First-principles data

Compound, Case, Functional, Remark, Ge-Te distance (bond to the leaving group) [Å], Magnitude of the imaginary frequency [cm-1], Ge-O distance (forming bond) [Å], Angle between the forming bond and the bond to the leaving group [degrees]
second transition state in the aqueous oxidation of the Ge-Te bond of GeH2(OH)-TeGeH3 (a cluster model of GeTe) by Br2, "3 further explicit waters, etchant at 1 mol/L, multistep oxidation; at this point: Ge-O forms, Ge-Te breaks and Br-Br breaks", B3LYP-D4/C-PCM, the vibrations don't confirm a saddle, 2.686, 14, 3.433, 168
second transition state in the aqueous cleavage of the Ge-Te bond of GeH2(OH)-TeGeH3 (a cluster model of GeTe) by acid hydrolysis with H3O⁺, "3 further explicit waters, etchant at 1 mol/L, direct path with no adduct; at this point: Ge-O forms and Ge-Te breaks", B3LYP-D4/C-PCM, -, 2.701, 41, 2.912, 176